DFT results

| formula | symmetry | method | remark | heat of formation [eV atom⁻¹] |
|---|---|---|---|---|
| BaSrAg2SbAs | C2/m | OFR2 | doubtful: it includes the strain energy of another functional's geometry | -0.84 |
| tetragonal Sn7Pd5 | #107 | optB88-vdW | doubtful: it includes the strain energy of another functional's geometry | -0.22 |